{"compound": "PdAuSb2", "space_group": "P-3m1", "method": "DFT-PBEsol", "elastic constant C13 [GPa]": 75.15, "elastic constant C33 [GPa]": 188.1, "elastic constant C44 [GPa]": 18.42, "intraband plasma frequency ω_p (isotropic average) [eV]": 6.402, "Drude plasma frequency for light polarized in the basal plane [eV]": 6.693, "Drude ħω_p (c-axis component) [eV]": 5.775}
{"compound": "SnGaAuS₄", "space_group": "I4̄", "method": "DFT-PBEsol", "elastic constant C13 [GPa]": 32.38, "elastic constant C33 [GPa]": 58.39, "elastic constant C44 [GPa]": 18.75, "Poisson's ratio (Hill)": 0.312, "polycrystalline longitudinal elastic wave velocity v_l [km/s]": 3.276, "shear sound speed (polycrystalline) [km/s]": 1.711}
{"compound": "NaInS2", "space_group": "P-3m1", "method": "WC", "elastic constant C13 [GPa]": 19.66, "elastic constant C33 [GPa]": 87.40, "elastic constant C44 [GPa]": 19.47, "Poisson's ratio (Hill)": 0.271, "polycrystalline longitudinal elastic wave velocity v_l [km/s]": 4.640, "shear sound speed (polycrystalline) [km/s]": 2.601}
{"compound": "Zn₂Hg₂MgTe₅", "space_group": "I4̄m2", "method": "DFT-PBEsol", "elastic constant C13 [GPa]": 36.88, "elastic constant C33 [GPa]": 58.08, "elastic constant C44 [GPa]": 22.12, "Poisson's ratio (Hill)": 0.333, "polycrystalline longitudinal elastic wave velocity v_l [km/s]": 3.227, "shear sound speed (polycrystalline) [km/s]": 1.614}
{"compound": "Zn₂CoY₃", "space_group": "P4/mmm", "method": "DFT-PBEsol", "elastic constant C13 [GPa]": 56.78, "elastic constant C33 [GPa]": 103.6, "elastic constant C44 [GPa]": 38.91, "largest atomic spin magnetic moment [Bohr magnetons]": 0.818, "Poisson's ratio (Hill)": 0.297, "polycrystalline longitudinal elastic wave velocity v_l [km/s]": 4.414}
{"compound": "SnCdAg₂Br₆", "space_group": "R3", "method": "DFT-r2SCAN", "elastic constant C13 [GPa]": 31.73, "elastic constant C33 [GPa]": 46.72, "elastic constant C44 [GPa]": 8.46, "Poisson's ratio (Hill)": 0.404, "polycrystalline longitudinal elastic wave velocity v_l [km/s]": 2.968, "shear sound speed (polycrystalline) [km/s]": 1.190}
{"compound": "Mg₂CaPAs", "space_group": "P3m1", "method": "DFT-PBEsol", "elastic constant C13 [GPa]": 28.98, "elastic constant C33 [GPa]": 93.41, "elastic constant C44 [GPa]": 45.40, "Poisson's ratio (Hill)": 0.211, "polycrystalline longitudinal elastic wave velocity v_l [km/s]": 6.146, "shear sound speed (polycrystalline) [km/s]": 3.718}
{"compound": "Zr₂HfO₆", "space_group": "P3̄1m", "method": "DFT-PBEsol", "elastic constant C13 [GPa]": 145.4, "elastic constant C33 [GPa]": 233.7, "elastic constant C44 [GPa]": 131.2, "Poisson's ratio (Hill)": 0.285, "polycrystalline longitudinal elastic wave velocity v_l [km/s]": 7.081, "shear sound speed (polycrystalline) [km/s]": 3.880}